Simulation summary

At the MACE-MPA-0 (machine-learned potential) level, a neutral Co vacancy (site 2 of 3) in TiWCo4 (P-6m2) (36-atom cell, from the pure elements) shows a defect formation energy of 1.70 eV.
According to vdW-DF-cx, the neutral Rh vacancy (13-fold site) in YSc2Rh3 (P4/mmm) (24-atom cell, μi = μi(pure element)) (remark: doubtful: it includes the strain energy of another functional's geometry) has a defect formation energy of 2.29 eV.
According to r²SCAN, neutral Ru on the P site in YbRu2P2 (I4/mmm) (25-atom cell, μi = μi(pure element)) (remark: doubtful) has a defect formation energy of 3.31 eV.
According to PBEsol, neutral Ta on the Ru site (next to 2 Ta and 6 Ti) in Ti5TaRu6 (Immm) (24-atom cell, μi = μi(pure element)) has a defect formation energy of 1.40 eV.
At the SevenNet-0 (machine-learned potential) level, neutral Cu on the Ga site in Pt2CuGa3 (R-3c) (24-atom cell, μi = μi(pure element)) shows a defect formation energy of 1.18 eV.
According to PBEsol, the neutral Nb vacancy in CaB2NbO6 (R-3) (40-atom cell, μi = μi(pure element)) has a defect formation energy of 4.99 eV.
According to MACE-MPA-0 (machine-learned potential), a neutral Nb vacancy in Ta2NbN3 (Amm2) (30-atom cell, from the pure elements) has a defect formation energy of 2.10 eV.
According to r²SCAN, a neutral Ge-on-Si antisite in Ge3Si (P21/m) (32-atom cell, Ge-rich) has a defect formation energy of 0.08 eV.